Simulation summary

Within PBE, the (001) surface plane of Ge (germanium) (P43212, tetragonal) (H-terminated 8.9 Å slab) is found to have a γ (relative to bulk and molecular H2) of 0.486 J/m2.